First-principles data

Compound & Symmetry & Theory & Result \\
\hline
monoclinic Au2VBr6 & C2/c, No. 15 & r²SCAN+U+rVV10 & transport spin polarisation 44 % \\
monoclinic CH8GaN & C2/c, No. 15 & r²SCAN+rVV10 & principal EFG component Vzz at the N site -5.06 ×10²¹ V/m²; asymmetry parameter of the electric field gradient at N 0.46; magnitude of CQ(N) 2.50 MHz; highest N NQR frequency 2.17 MHz; principal EFG component Vzz at the Ga site 15.3 ×10²¹ V/m²; asymmetry parameter of the electric field gradient at Ga 0.12 \\
Sr2MnSi2O7 & P-421m & r²SCAN+U & principal EFG component Vzz at the Sr site -6.04 ×10²¹ V/m²; asymmetry parameter of the electric field gradient at Sr 0.30; magnitude of CQ(Sr) 44.6 MHz; highest Sr NQR frequency 7.37 MHz; principal EFG component Vzz at the Mn site 3.49 ×10²¹ V/m²; asymmetry parameter of the electric field gradient at Mn 0.00 \\
tetragonal Sc2Hf2Sn2N & I4/mmm, No. 139 & r2SCAN & spectral position of the reflectivity minimum 690 nm; reflectance at the dip minimum 45 % \\